- TiF$_{3}$ (space group C2/c): r2SCAN+U Ti local moment 0.72 Bohr magnetons
- SrSb$_{2}$ (space group Cmm2): r2SCAN+rVV10 average Bader volume per Sr atom 20.1 Å³, average Bader volume per Sb atom 37.5 Å³